| compound | case | theory | remark | infrared intensity per cell, sum of the two in-plane polarizations [km/mol] |
|---|---|---|---|---|
| α-cristobalite SiO2(101) with a single-silanol density of 4.9 nm⁻² | band of the bend of OH bonded to Si (mixed with the Si-O stretch of OH bonded to Si; motion of the slab's own bonds; the higher in wavenumber of 2 such; one mode per cell) at the reacting site before the step O-MoOCl3* + H2O → O-MoOCl2(OH)* + HCl (earlier: MoOCl4 binds at O-H and loses Cl as HCl), 1.6 nm² cell | DFT (PBEsol) | not checked against measurements; rough, from few k-points | 37 |